First-principles data

## GdMnGe2O7 (Cmme)
r²SCAN+U results
density ρ: 6.17 g/cm³
energy above the convex hull of competing phases: -1 meV atom⁻¹

## LiPN2 (I-42d)
r²SCAN results
density ρ: 2.95 g/cm³
energy above the convex hull of competing phases: -213 meV atom⁻¹
atomization energy per atom: 4.59 eV per atom

## K2GeSe4 (P21/c)
r²SCAN+rVV10 results
density ρ: 3.73 g/cm³
energy above the convex hull of competing phases: -19 meV atom⁻¹
atomization energy per atom: 3.27 eV per atom
lab value: K2GeSe4 (monoclinic): density 3.65 g/cm³ (X-ray density)

## MgIn2SnAs4 (I-42m, no. 121)
r²SCAN+rVV10 results
density ρ: 5.03 g/cm³
energy above the convex hull of competing phases: 0 meV atom⁻¹
atomization energy per atom: 3.23 eV per atom

## ilmenite-type CuVO3 (R-3, no. 148)
r²SCAN+U results
density ρ: 5.35 g/cm³
energy above the convex hull of competing phases: 15 meV atom⁻¹

## Hf2C (Fd-3m, no. 227)
r²SCAN results
density ρ: 12.41 g/cm³
atomization energy per atom: 7.55 eV per atom
DOS at EF: 0.309 per eV per atom

## CsCl-type TiZn
r²SCAN results
density ρ: 6.18 g/cm³
energy above the convex hull of competing phases: 33 meV atom⁻¹
atomization energy per atom: 3.31 eV per atom
DOS at EF: 0.23 per eV per atom

## Pd2Ge (I4/mmm, no. 139)
r²SCAN results
density ρ: 9.61 g/cm³
energy above the convex hull of competing phases: 79 meV atom⁻¹
atomization energy per atom: 4.47 eV per atom
DOS at EF: 0.29 per eV per atom
lab value: Pd2Ge (Fe2P type, P-62m): density 10.69 g/cm³ (X-ray density)

## Nd2O3 (neodymium oxide) (R-3c, no. 167)
HSE results
density ρ: 6.72 g/cm³
energy above the convex hull of competing phases: 54 meV atom⁻¹
lab value: Nd2O3 (hexagonal, P-3m1): density 7.28 g/cm³

## CaNiGe2 (Cmcm, no. 63)
r²SCAN results
density ρ: 5.57 g/cm³
energy above the convex hull of competing phases: -12 meV atom⁻¹
atomization energy per atom: 4.19 eV per atom
DOS at EF: 0.42 per eV per atom

## Ti2Ge (P63/mmc)
r²SCAN results
density ρ: 5.96 g/cm³
energy above the convex hull of competing phases: 63 meV atom⁻¹
atomization energy per atom: 5.02 eV per atom
DOS at EF: 0.08 per eV per atom

## Li2ZnSiO4 (lithium zinc silicate) (Pmn2_1, no. 31)
r²SCAN results
density ρ: 3.54 g/cm³
energy above the convex hull of competing phases: -36 meV atom⁻¹
atomization energy per atom: 5.08 eV per atom

## Sc4PSe3 (Cmmm, no. 65)
GGA-PBEsol results
density ρ: 4.81 g/cm³
energy above the convex hull of competing phases: 8 meV atom⁻¹
DOS at EF: 0.47 per eV per atom

## K6CoS4 (P6_3mc, no. 186)
r²SCAN results
density ρ: 2.23 g/cm³
energy above the convex hull of competing phases: -5 meV atom⁻¹
atomization energy per atom: 3.14 eV per atom

## Hg3Tl3S (P2_1/m, no. 11)
r²SCAN results
density ρ: 10.19 g/cm³
energy above the convex hull of competing phases: 33 meV atom⁻¹
atomization energy per atom: 1.69 eV per atom
DOS at EF: 0.23 per eV per atom

## TeSe4 (Cc, no. 9)
rev-vdW-DF2 results
density ρ: 4.76 g/cm³
energy above the convex hull of competing phases: 144 meV atom⁻¹

## Ba2BiInSe5 (Cmc2_1, no. 36)
r²SCAN+rVV10 results
density ρ: 6.04 g/cm³
energy above the convex hull of competing phases: -24 meV atom⁻¹
atomization energy per atom: 4.03 eV per atom
lab value: density 6.049 g/cm³ (single crystal, 293 K, X-ray density, single-crystal X-ray diffraction)

## HfTi6Sn4 (P-6m2, no. 187)
r²SCAN results
density ρ: 7.01 g/cm³
energy above the convex hull of competing phases: 148 meV atom⁻¹
atomization energy per atom: 4.58 eV per atom
DOS at EF: 0.65 per eV per atom

## MgHg2CdTe4 (I-42m, no. 121)
r²SCAN+rVV10 results
density ρ: 6.34 g/cm³
energy above the convex hull of competing phases: 11 meV atom⁻¹
atomization energy per atom: 2.29 eV per atom

## BiCdS2Cl (Pnma, no. 62)
r²SCAN+rVV10 results
density ρ: 5.93 g/cm³
energy above the convex hull of competing phases: -31 meV atom⁻¹
atomization energy per atom: 3.09 eV per atom

## Rb2CdSnO4 (I-4)
r²SCAN results
density ρ: 4.97 g/cm³
energy above the convex hull of competing phases: 47 meV atom⁻¹

## PbCu2CdTe2S2 (C2, no. 5)
r²SCAN+rVV10 results
density ρ: 6.15 g/cm³
energy above the convex hull of competing phases: 118 meV atom⁻¹
atomization energy per atom: 3.27 eV per atom
DOS at EF: 0.16 per eV per atom

## chalcopyrite zinc tin arsenide
r²SCAN results
density ρ: 5.48 g/cm³
energy above the convex hull of competing phases: -93 meV atom⁻¹
atomization energy per atom: 2.88 eV per atom
lab value: density 5.53 g/cm³ (298 K, pycnometry)

## BaGa2As2 (P21/c)
r²SCAN+rVV10 results
density ρ: 5.56 g/cm³
energy above the convex hull of competing phases: -30 meV atom⁻¹
atomization energy per atom: 3.70 eV per atom
lab value: BaGa2As2 (phase not stated): density 5.53 g/cm³ (200 K, calculated from X-ray cell)

## ordered Cd0.2Zn0.8Te (P3m1, no. 156)
r²SCAN+rVV10 results
density ρ: 5.73 g/cm³
energy above the convex hull of competing phases: 18 meV atom⁻¹
atomization energy per atom: 2.57 eV per atom

## NiSn (P6_3/mmc, no. 194)
r²SCAN results
density ρ: 8.67 g/cm³
energy above the convex hull of competing phases: -3 meV atom⁻¹
atomization energy per atom: 4.17 eV per atom
DOS at EF: 0.48 per eV per atom

## WSi (P2_13, no. 198)
r²SCAN results
density ρ: 12.28 g/cm³
energy above the convex hull of competing phases: 77 meV atom⁻¹
atomization energy per atom: 6.48 eV per atom
DOS at EF: 0.52 per eV per atom

## AgGe2Te3 (P-1, no. 2)
r²SCAN+rVV10 results
density ρ: 5.95 g/cm³
energy above the convex hull of competing phases: 47 meV atom⁻¹
atomization energy per atom: 3.15 eV per atom

## FeF3 (iron(III) fluoride) (Fd-3m, no. 227)
r²SCAN+U results
density ρ: 2.69 g/cm³
energy above the convex hull of competing phases: 31 meV atom⁻¹
lab value: FeF3 (hexagonal): density 3.52 g/cm³

## SrAu2O4 (I4_1/a, no. 88)
r²SCAN+U results
density ρ: 9.22 g/cm³
energy above the convex hull of competing phases: -220 meV atom⁻¹

## ordered Mg0.8Cd0.2Se (Cmc2_1, no. 36)
r²SCAN results
density ρ: 3.76 g/cm³
atomization energy per atom: 3.39 eV per atom

## Zn2V2O7 (P21/c)
r²SCAN results
density ρ: 4.45 g/cm³
energy above the convex hull of competing phases: 14 meV atom⁻¹
atomization energy per atom: 5.16 eV per atom